Crystal	Symmetry	Case	Theory	Remark	Result	measured
NbSb$_4$V	Cm	tungsten-for-niobium substitution, 1 in 6	AM05	doubtful: it includes the strain energy of another functional's geometry	substitution energy 1.43 eV	-
zinc(II) oxide	I4cm	(110) face, 4.5 Å film	DFT (LDA)	-	electron affinity 4.82 eV	ZnO (wurtzite, P63mc): electron affinity 4.35 eV
Fe3C-type Pt$_3$Si	-	(100) face, 5.5 Å film	DFT-r2SCAN	-	density of states within about 0.2 eV of the Fermi level 0.662 states/eV per atom	-
CoCr$_2$Te$_4$	C2/m	(001) face, 11.6 Å film	DFT-HSE06	-	density of states within about 0.2 eV of the Fermi level 0.308 states/eV per atom; spin polarisation near the Fermi level 64.80 %; largest spin moment on one atom 3.650 μB	-
V4CrMn	P4/mmm	neutral Cr-on-V antisite (next to 4 Cr, 1 Mn and 9 V), 24-atom cell, from the pure elements	DFT (LDA)	doubtful: it includes the strain energy of another functional's geometry	defect formation energy 0.09 eV	-
Ge$_3$InPd$_4$Y$_2$	C222	tantalum-for-yttrium substitution, 1 in 6	DFT-PBEsol	-	substitution energy 2.95 eV	-
ordered Ga$_{0.5}$Al$_{0.5}$As$_{0.875}$Sb$_{0.125}$	Cm	neutral aluminum monovacancy (site 4 of 4), 32-atom cell, from the pure elements	DFT-PBEsol	doubtful	defect formation energy 3.35 eV	-
CsCuNa$_2$S$_2$	I4/mmm	-	SevenNet-0 (machine-learned potential)	doubtful: the cell is unstable against strain in DFT	elastic constant C11 41.94 GPa; elastic constant C12 14.61 GPa; elastic constant C13 21.71 GPa; elastic constant C33 34.80 GPa; elastic constant C44 -3.12 GPa	-